Computed values

We ran DFT-PBE on a neutral Si-on-Ta antisite (10-fold site) in Ta3GeSi5 (space group C2) (27-atom cell) and found that its mean outward shift of the defect site's first shell of neighbours is 0.006 Å and its largest shift of a host atom is 0.253 Å.
We ran DFT-PBE on neutral V_Sb (next to 3 Ga and 1 In) in Ga2 In1 Sb3 (space group #156) (24-atom cell) and found that its mean outward shift of the defect site's first shell of neighbours is -0.253 Å and its largest shift of a host atom is 1.174 Å.
We ran PBE+D3(BJ) on neutral W_Nb in Nb1 S4 W1 (space group #187) (24-atom cell) and found that its mean outward shift of the defect site's first shell of neighbours is -0.036 Å and its largest shift of a host atom is 0.051 Å.
We ran DFT-PBE on neutral V_S (3-fold site) in Ge1 Hf1 S8 Zr2 (space group #111) (24-atom cell) and found that its mean outward shift of the defect site's first shell of neighbours is 0.093 Å and its largest shift of a host atom is 1.046 Å.
When neutral V_In (next to 3 P and 1 Sb) in ordered InP0.75Sb0.25 (space group #38) (32-atom cell) is calculated with DFT-PBEsol, the mean outward shift of the defect site's first shell of neighbours is -0.638 Å and the largest shift of a host atom is 2.267 Å.
When a neutral Mo vacancy in WMoSe4 (space group P-3m1) (36-atom cell) is calculated with rev-vdW-DF2, the mean outward shift of the defect site's first shell of neighbours is -0.015 Å and the largest shift of a host atom is 0.025 Å.
When neutral Hf_Zr in ordered Hf0.5Zr0.5O2 (space group #31) (24-atom cell) is calculated with DFT-r2SCAN, the mean outward shift of the defect site's first shell of neighbours is -0.020 Å and the largest shift of a host atom is 0.021 Å.
When neutral V_Ru in Ag1 Al1 Rh1 Ru1 (space group #216) (32-atom cell) is calculated with DFT-r2SCAN, the mean outward shift of the defect site's first shell of neighbours is -0.105 Å and the largest shift of a host atom is 0.265 Å.